We ran HSE06@PBE on the (10-10) 2H-SiC surface (8.0 Å film, hydrogen-capped) and found that its calculated band gap is 3.97 eV. Experimentally, bulk SiC (2H, P63mc) has a band gap of 3.3 eV (298 K, indirect, approximate). When a neutral V(Bi) center in BiCu in P6_3/mmc (32-atom cell, Bi-rich) is calculated with r²SCAN+rVV10 (remark: doubtful), the formation energy is 1.16 eV. When the (1 1 0) zinc-blende CdSe surface (6.6 Å film) is calculated with GGA-PBEsol, the ionization energy is 5.62 eV. Measurements on CdSe (wurtzite, P63mc) find an ionisation energy of 6.62 eV ((110) face, photothreshold). We ran r²SCANh on ZrPtS4 in P3m1 and found that its calculated widest gap near the Fermi level is 1.106 eV and its calculated gap between filled and empty levels is 1.106 eV.